| compound | symmetry | system | method | remark | surface energy [J/m²] |
|---|---|---|---|---|---|
| PbSnSSe | P3m1 | (11-20) surface, 6.2 Å film | PBEsol | - | 0.40 |
| PdNi₄ | R-3m, no. 166 | (10-11) surface, d_slab = 8.8 Å | MEAM (force field) | - | 1.73 |
| Ti2CO | R-3m | (11-20) surface, 4.5 Å film | PBEsol | - | 2.95 |
| ordered Sn₀.₅Si₀.₅O₂ | Cmmm, no. 65 | (010) surface, d_slab = 12.9 Å | LDA | doubtful: it includes the strain energy of another functional's geometry | 1.46 |